1. tetragonal cobalt(II) telluride (P4/nmm, #129), 2D sheet, number of layers: 3: r2SCAN+rVV10 work function 4.2 eV
2. trigonal discandium carbide (P-3m1, #164): r2SCAN a-axis lattice constant 3.323 Å, cell parameter along the c axis 5.661 Å
3. tetragonal Sc4AsS3 (I4/mmm, #139), neutral missing scandium atom (next to 1 As and 5 S), 32-site supercell, all Δμ = 0 relative to the elemental phases: PET-MAD-S 1.6 (machine-learned potential) ΔEf 1.6 eV
4. hexagonal SnPt2Sc (P63/mmc, #194), neutral oxygen interstitial, 32-atom simulation cell: r2SCAN maximum host-atom displacement 0.228 Å
5. tetragonal Ga3Ti5 (I4/mcm, #140): HSE06 net magnetic moment μ 0.4 μ_B/atom
6. monoclinic TaZr4S10 (C2/m, #12), 2D sheet, number of layers: 2: r2SCAN+D3(BJ) mean nearest-neighbor separation 2.523 Å, out-of-plane distance between the outermost atoms 8.828 Å, average interlayer spacing 5.873 Å
7. tetragonal GaAuSe2 (P42/m, #84), (101) slab, 17.6 Å thick: HSE06 calculated minimum direct band gap 3.011 eV
8. hexagonal Al5Mn (P6322, #182): PBEsol bulk modulus 121 GPa
9. rhombohedral NiInF6 (R-3, #148), lead at the indium position, 1 in every 4 substituted: r2SCAN+rVV10 calculated width of the largest electronic gap close to EF 1.480 eV, calculated occupied-unoccupied gap 0.000 eV
10. Ba3Sc2Bi4 (C2/m), (010) surface, 9.9 Å film: r2SCAN E_surf 0.7 J/m²
11. monoclinic ZnMg2N2 (C2/m, #12), (100) slab, 9.3 Å thick: r2SCAN calculated minimum direct band gap 1.397 eV
12. tetragonal Al7Ba2Ge (P-4m2, #115), neutral carbon interstitial, 40-site supercell, all Δμ = 0 relative to the elemental phases: HSE06 (remark: doubtful: it includes the strain energy of another functional's geometry) ΔEf 1.2 eV